{"compound": "tetragonal Au₃Nb(101) surface", "space_group": "I4/mmm, No. 139", "method": "r2SCAN+rVV10", "vacuum work function [eV]": 4.97}
{"compound": "orthorhombic Ga₂PdLu(010) surface", "space_group": "Cmcm, No. 63", "method": "r2SCAN+rVV10", "vacuum work function [eV]": 4.54}
{"compound": "orthorhombic Hf₃CSb(130) surface", "space_group": "Cmcm, No. 63", "method": "r²SCAN", "vacuum work function [eV]": 3.89}
{"compound": "trigonal Hf₆N(2-1-11) surface", "space_group": "P-31m, No. 162", "method": "r²SCAN", "vacuum work function [eV]": 3.85}
{"compound": "rhombohedral Co₉Zr₂Hf(01-15) surface", "space_group": "R-3m, No. 166", "method": "r²SCAN", "vacuum work function [eV]": 4.09}
{"compound": "tetragonal InPt₇Sb₂(118) surface", "space_group": "I4/mmm, No. 139", "method": "r2SCAN+rVV10", "vacuum work function [eV]": 5.00}
{"compound": "Tm2CdIn5", "space_group": "Pbam", "system": "(041) surface", "method": "r²SCAN", "vacuum work function [eV]": 4.01}
{"compound": "cubic Ga₄Mn(411) surface", "space_group": "Im-3m, No. 229", "method": "r²SCAN", "vacuum work function [eV]": 4.18}
{"compound": "monoclinic Cu₂Te₃(113) surface", "space_group": "C2/m, No. 12", "method": "r2SCAN+rVV10", "vacuum work function [eV]": 4.97}
{"compound": "tetragonal VHf₅Si₄(111) surface", "space_group": "P4/m, No. 83", "method": "r²SCAN", "vacuum work function [eV]": 4.26}
{"compound": "YZr3N4", "space_group": "Cmmm", "system": "(201) surface", "method": "r²SCAN", "vacuum work function [eV]": 1.83}
{"compound": "rhombohedral Co₄Ti₃Mg(01-18) surface", "space_group": "R-3m, No. 166", "method": "r²SCAN", "vacuum work function [eV]": 4.33}
{"compound": "tetragonal Y₃C₅(101) surface", "space_group": "P4/mmm, No. 123", "method": "r²SCAN", "vacuum work function [eV]": 2.97}
{"compound": "Sc6CP2", "space_group": "P21/c", "system": "(10-2) surface", "method": "r²SCAN", "vacuum work function [eV]": 3.33}
{"compound": "orthorhombic Y₃CBi(131) surface", "space_group": "Cmcm, No. 63", "method": "r²SCAN", "vacuum work function [eV]": 3.06}
{"compound": "monoclinic In₅Co₂Zr₂Sc₂(100) surface", "space_group": "P2/m, No. 10", "method": "r²SCAN", "vacuum work function [eV]": 4.40}
{"compound": "Th5Ge4Se", "space_group": "Immm", "system": "(011) surface", "method": "r²SCAN", "vacuum work function [eV]": 3.34}
{"compound": "hexagonal AuMgLi₄(10-13) surface", "space_group": "P6/mmm, No. 191", "method": "r²SCAN", "vacuum work function [eV]": 3.00}
{"compound": "tetragonal AgSc₂Si₂(211) surface", "space_group": "P4/mbm, No. 127", "method": "r2SCAN+rVV10", "vacuum work function [eV]": 4.02}
{"compound": "tetragonal Sn₂GaTa₅(001) surface", "space_group": "I4/mcm, No. 140", "method": "r²SCAN", "vacuum work function [eV]": 3.94}
{"compound": "orthorhombic Pd₄Pr₃Ge₄(107) surface", "space_group": "Immm, No. 71", "method": "r²SCAN", "vacuum work function [eV]": 3.83}
{"compound": "Cu2GeSeS2", "space_group": "Imm2", "system": "(010) surface", "method": "r²SCAN", "vacuum work function [eV]": 4.64}
{"compound": "monoclinic VNb₂C₂(131) surface", "space_group": "C2/c, No. 15", "method": "r²SCAN", "vacuum work function [eV]": 3.92}
{"compound": "Ca8Ni", "space_group": "Fm-3m", "system": "(110) surface, no spin", "method": "r²SCAN", "vacuum work function [eV]": 2.79}
{"compound": "cubic CoFe(331) surface", "space_group": "Fd-3m, No. 227", "method": "r²SCAN", "vacuum work function [eV]": 4.45}
{"compound": "tetragonal Co₂B(332) surface", "space_group": "I4/mcm, No. 140", "method": "r²SCAN", "vacuum work function [eV]": 4.90}
{"compound": "orthorhombic CoMnAs(101) surface", "space_group": "Pnma, No. 62", "method": "r²SCAN", "vacuum work function [eV]": 4.17}
{"compound": "orthorhombic Bi₂Ca(130) surface", "space_group": "Cmcm, No. 63", "method": "r²SCAN", "vacuum work function [eV]": 3.68}
{"compound": "9R Li(10-14) surface", "space_group": "R-3m, No. 166", "method": "r2SCAN+rVV10", "vacuum work function [eV]": 3.19, "lab value": "Li (bcc, Im-3m): work function = 2.93 eV (298 K)"}
{"compound": "tetragonal Bi₃In₅(103) surface", "space_group": "I4/mcm, No. 140", "method": "r2SCAN+rVV10", "vacuum work function [eV]": 4.22}
{"compound": "Ni8Ir3", "space_group": "C2/m", "system": "(113) surface", "method": "r²SCAN", "vacuum work function [eV]": 5.10}
{"compound": "Nb2B3", "space_group": "Cmcm", "system": "(131) surface", "method": "r²SCAN", "vacuum work function [eV]": 4.29}